DFT results

PBEsol ΔSCF on r2SCAN+rVV10 geometries predicts that an O atom (in C7H9O2Si; bonded to C and Si) of the adsorbed product of the step O-SiPh(OMe)2* + H2O → O-SiPh(OH)(OMe)* + MeOH (earlier: SiPh(OMe)3 binds at O-H and loses OMe as MeOH) on a-SiO$_{2}$ with OH coverage of 4.1 nm⁻² (surface concentration Γ = 0.69 nm⁻²) (remark: not checked against measurements; one small patch, and a learned potential made the glass; the surface is metastable, as it has a lower form; the product may have lower forms) has a core-level O 1s binding-energy shift (relative to O bonded to C and Si in gaseous SiPh(OMe)3) of 0.36 eV.